DFT results

## gas-phase dissociative ionization e⁻ + Se(SiMe3)Cl → Se(SiMe3) + Cl⁺ + 2 e⁻
B2GP-PLYP-D3(BJ)//ωB97X-D3(BJ) results
remark: not checked against measurements
thermochemical onset at 0 K: 15.45 eV

## gas-phase ion-pair formation e⁻ + GaMe3(OH2) → GaMe3⁻ + H2O⁺ + e⁻
B2GP-PLYP-D3(BJ)//ωB97X-D3(BJ) results
remark: not checked against measurements
thermochemical onset at 0 K: 13.04 eV

## the gas-phase ion-pair formation e⁻ + 4-NCC6H4NH2 → C7H5N2⁺ (SMILES N#Cc1ccc([NH])cc1) + H⁻ + e⁻, parent molecule: 4-aminobenzonitrile
PBE0-D3(BJ)//ωB97X-D3(BJ) results
remark: not checked against measurements
thermochemical onset at 0 K: 11.93 eV

## dissociative electron attachment to gas-phase SiFClBr2 yielding F⁻ and SiClBr2
ωB97M-V//ωB97X-D3(BJ) results
remark: not checked against measurements
thermochemical onset at 0 K: 3.16 eV

## gas-phase ion-pair formation e⁻ + CF2=CFCH=CH2 → CH2CHCCF2⁺ + F⁻ + e⁻, parent molecule: 1,1,2-trifluoro-1,3-butadiene
ωB97M-V//ωB97X-D3(BJ) results
remark: not checked against measurements
thermochemical onset at 0 K: 10.00 eV

## dissociative electron attachment to gas-phase MoH3 yielding H⁻ and MoH2
CCSD(T)//ωB97X-D3(BJ) results
remark: not checked against measurements
thermochemical onset at 0 K: 1.69 eV

## the gas-phase dissociative electron attachment e⁻ + CO → C⁻ + O
r2SCAN-D4//ωB97X-D3(BJ) results
remark: not checked against measurements
thermochemical onset at 0 K: 9.43 eV

## loss of a neutral In atom on electron ionization of gaseous In(NH2) to leave NH2⁺ and 2 free electrons
B2GP-PLYP-D3(BJ)//ωB97X-D3(BJ) results
remark: not checked against measurements
thermochemical onset at 0 K: 14.14 eV

## gas-phase dissociative ionization e⁻ + Se(NH2)(OiPr) → Se(NH2) + OiPr⁺ (rearranged) + 2 e⁻
CCSD(T)//ωB97X-D3(BJ) results
remark: not checked against measurements
thermochemical onset at 0 K: 8.07 eV

## the gas-phase dissociative ionization e⁻ + TaO(NH2)3 → Ta(NH2)3 + O⁺ + 2 e⁻
PBE0-D3(BJ)//ωB97X-D3(BJ) results
remark: not checked against measurements
thermochemical onset at 0 K: 22.16 eV

## gas-phase dissociative electron attachment e⁻ + BMe2(NMe3) → BMe2⁻ + NMe3
PBE0-D3(BJ)//ωB97X-D3(BJ) results
remark: not checked against measurements
thermochemical onset at 0 K: 1.16 eV

## electron-impact polar dissociation of Sr(O2CH) gas to O2CH⁻ + Sr⁺
r2SCAN-D4//ωB97X-D3(BJ) results
remark: not checked against measurements
thermochemical onset at 0 K: 7.02 eV

## gas-phase ion-pair formation e⁻ + Si(OH)2(OEt)2 → Si(OH)(OEt)2⁺ + OH⁻ + e⁻
r2SCAN-D4//ωB97X-D3(BJ) results
remark: not checked against measurements
thermochemical onset at 0 K: 10.18 eV

## gas-phase ion-pair formation e⁻ + ScCl2(OiPr) → ScCl2⁻ + OiPr⁺ (rearranged) + e⁻
ωB97M-V//ωB97X-D3(BJ) results
remark: not checked against measurements
thermochemical onset at 0 K: 9.06 eV

## the gas-phase dissociative electron attachment e⁻ + Y(vinyl)Cl2 → YCl2 + C2H3⁻
r2SCAN-D4//ωB97X-D3(BJ) results
remark: not checked against measurements
thermochemical onset at 0 K: 2.88 eV

## electron-impact ion-pair formation from gas-phase W(CO)2(PH3) producing W(CO)(PH3)⁻ and CO⁺
ωB97M-V//ωB97X-D3(BJ) results
remark: not checked against measurements; spin-contaminated
thermochemical onset at 0 K: 15.61 eV